Calculated properties

formula, system, theory, remark, binding energy (positive if bound) relative to interstitial F 5.5 Å into the amorphous HfO2 (Fermi level at the VBM of amorphous InGaZnO4) [eV], binding energy (positive if bound) relative to interstitial F 5.5 Å into the amorphous HfO2 (Fermi level at mid-gap of amorphous InGaZnO4) [eV], binding energy (positive if bound) relative to interstitial F 5.5 Å into the amorphous HfO2 (Fermi level at the CBM of amorphous InGaZnO4) [eV]
oxygen-vacancy–fluorine complex near the interface of an amorphous HfO₂ film on amorphous InGaZnO₄, "z = 1.1 Å into amorphous HfO₂, with z = 0 at interface 1", r2SCAN, one site in one model; a nearby site is lower; a lower state of another sort isn't counted; a lower structure may be missing; includes a wider rearrangement of the stack; not checked against measurements, 1.10, 2.61, 2.97